With PET-OMat-S (machine-learned potential), we obtain for tetragonal AlNiTi2 (#139) a formation energy of -0.43 eV/atom.
With DFT-HSE06, we obtain for trigonal Ni2RuW2Si4 (#156) (remark: doubtful: it includes the strain energy of another functional's geometry) a formation energy of -0.08 eV/atom.
Calculations on orthorhombic ZrIBr2 (#63) with r2SCAN+D3(BJ) yield a formation energy of -1.66 eV/atom.
Calculations on monoclinic Al2Ga3PAs4 (#8) with DFT (LDA) (remark: doubtful: it includes the strain energy of another functional's geometry) yield a formation energy of -0.39 eV/atom.
Calculations on hexagonal Cu3SrSi2 (#194) with DFT-HSE06 (remark: doubtful: it includes the strain energy of another functional's geometry) yield a formation energy of -0.18 eV/atom.
With DFT-r2SCAN, we obtain for rhombohedral CuCrTi3Te8 (#160) a formation energy of -0.66 eV/atom.
Calculations on monoclinic NiZr2S4 (#8) with r2SCAN+rVV10 yield a formation energy of -1.65 eV/atom.
Calculations on monoclinic Cu6Sc2Ge (#12) with DFT-r2SCAN yield a formation energy of -0.24 eV/atom.
With SevenNet-0 (machine-learned potential), we obtain for orthorhombic PtNi3La2Si2Ge2 (#24) a formation energy of -0.84 eV/atom.
With DFT-r2SCAN, we obtain for monoclinic Al8PNAs2Bi2Sb2 (#6) a formation energy of -0.26 eV/atom.
Calculations on orthorhombic Mg2Cu4SiGeSe4S4 (#38) with DFT (LDA) (remark: doubtful: it includes the strain energy of another functional's geometry) yield a formation energy of -0.58 eV/atom.
Calculations on SrMnTeO6 (P312) with DFT-r2SCAN yield a formation energy of -2.05 eV/atom.